| Formula | Space group | Method | Result |
|---|---|---|---|
| Sc3SiO | Pm-3m | DFT-r2SCAN | density ρ 3.73 g/cc; cohesive energy 5.49 eV atom⁻¹; N(E_F) 0.941 per eV per atom |
| hexagonal Sm6Ni20As13 | P-6 | r2SCAN+rVV10 | density ρ 8.84 g/cc; decomposition energy (negative if stable) -20 meV atom⁻¹; N(E_F) 0.59 per eV per atom |
| PbIn2Te3 | Immm | r2SCAN+rVV10 | density ρ 7.24 g/cc; decomposition energy (negative if stable) 62 meV atom⁻¹; cohesive energy 3.02 eV atom⁻¹; N(E_F) 0.49 per eV per atom |
| cubic Lu2MgO4 | Fd-3m | DFT-r2SCAN | density ρ 7.70 g/cc; decomposition energy (negative if stable) 135 meV atom⁻¹; cohesive energy 6.58 eV atom⁻¹ |
| rhombohedral Hg5Bi2 | R-3m | r2SCAN+D4 | density ρ 12.64 g/cc; decomposition energy (negative if stable) 94 meV atom⁻¹; N(E_F) 0.36 per eV per atom |
| cubic Ag3VS4 | P-43m | r2SCAN+rVV10 | density ρ 4.02 g/cc; decomposition energy (negative if stable) 58 meV atom⁻¹; cohesive energy 3.76 eV atom⁻¹ |
| orthorhombic Pr3Os | Pnma | DFT-r2SCAN | density ρ 8.36 g/cc; decomposition energy (negative if stable) 6 meV atom⁻¹; N(E_F) 0.93 per eV per atom |
| CsB2PO6 | Pna21 | DFT-r2SCAN | density ρ 3.22 g/cc; decomposition energy (negative if stable) 2 meV atom⁻¹; cohesive energy 5.88 eV atom⁻¹ |